pre-perovskite PbTiO3 (space group I4/m) was studied in hybrid DFT (HSE06), where its calculated band gap equals 3.5 eV. Within DFT (r2SCAN), Ba4CdS5 (space group I4/m) is found to have a calculated band gap of 2.5 eV. InAlPoTe4 (space group I-4) was studied in hybrid DFT (HSE06), where its calculated band gap equals 2.0 eV. Within r2SCAN+U, CsZnMoF6 (space group Imma) is found to have a calculated band gap of 4.0 eV. Within DFT (PBE), orthorhombic AlNa3P2 (space group Ibam, No. 72) is found to have a calculated band gap of 1.4 eV. Within DFT (r2SCAN), tetragonal BeIrLu (space group I4_1md, No. 109) is found to have a calculated band gap of 0.0 eV. orthorhombic AgCsKSb (space group Pbcm, No. 57) was studied in r2SCAN+rVV10, where its calculated band gap equals 1.5 eV. Within hybrid DFT (HSE06), cubic Cu3GaHfSe4 (space group P-43m, No. 215) is found to have a calculated band gap of 2.1 eV. Within DFT (r2SCAN), tetragonal CoLaRuSi2 (space group I-4m2, No. 119) is found to have a calculated band gap of 0.0 eV. tetragonal Ho2PbPd2 (space group P4/mbm, No. 127) was studied in DFT (r2SCAN) (remark: 4f levels left out), where its calculated band gap equals 0.0 eV. MgWN2 (space group P63/mmc) was studied in r2SCANh, where its calculated band gap equals 1.6 eV. Rb3Au3Sb2 (space group R-3m) was studied in hybrid DFT (HSE06), where its calculated band gap equals 1.5 eV. orthorhombic CsPa2RbSe6 (space group Amm2, No. 38) was studied in r2SCANh, where its calculated band gap equals 2.0 eV. orthorhombic lithium cobalt dioxide (space group Pna2_1, No. 33) was studied in hybrid DFT (HSE06), where its calculated band gap equals 2.9 eV. cubic Cr2O7Y2 (space group Fd-3m, No. 227) was studied in hybrid DFT (HSE06), where its calculated band gap equals 1.9 eV. Within DFT (r2SCAN), triclinic Fe4Li2S7 (space group P1, No. 1) is found to have a calculated band gap of 1.0 eV. Within r2SCAN0, monoclinic lithium trifluoroberyllate (space group C2/c, No. 15) is found to have a calculated band gap of 12.0 eV. Within r2SCAN+U+rVV10, orthorhombic Cl4Fe2O (space group Cmc2_1, No. 36) is found to have a calculated band gap of 2.4 eV. Within hybrid DFT (HSE06), CsCuCd2Te3 (space group P2221) is found to have a calculated band gap of 2.3 eV. Within hybrid DFT (HSE06), CuAuIn2Te4 (space group P-42m) is found to have a calculated band gap of 1.3 eV. Within r2SCANh, K4TiMn2As4 (space group I-42m) is found to have a calculated band gap of 1.4 eV. Within hybrid DFT (HSE06), hexagonal dipotassium telluride (space group P6_3/mmc, No. 194) is found to have a calculated band gap of 2.2 eV. NaAcTeF2 (space group R-3m) was studied in hybrid DFT (HSE06), where its calculated band gap equals 3.6 eV. monoclinic H2MgO4Si (space group P2_1/c, No. 14) was studied in DD-r2SCANH, where its calculated band gap equals 9.2 eV. CaLuAlO4 (space group I4mm) was studied in hybrid DFT (HSE06), where its calculated band gap equals 5.5 eV. Within hybrid DFT (HSE06), triclinic Ba3MoO6 (space group P-1, No. 2) is found to have a calculated band gap of 3.3 eV. Within DFT (r2SCAN), monoclinic CaFe2O2S2 (space group C2/c, No. 15) is found to have a calculated band gap of 1.8 eV. Rb2AlF5 (space group P4/mmm) was studied in hybrid DFT (HSE06), where its calculated band gap equals 8.2 eV. rhombohedral Ba8O23Ta3V3 (space group R3m, No. 160) was studied in hybrid DFT (HSE06), where its calculated band gap equals 4.2 eV. cubic Cs2F6HgPd (space group Fm-3m, No. 225) was studied in DFT (r2SCAN), where its calculated band gap equals 0.9 eV. K2LiLuSb2 (space group P-4m2) was studied in hybrid DFT (HSE06), where its calculated band gap equals 2.0 eV. Within r2SCAN+U, cubic CrO6SbSr2 (space group Fm-3m, No. 225) is found to have a calculated band gap of 1.8 eV.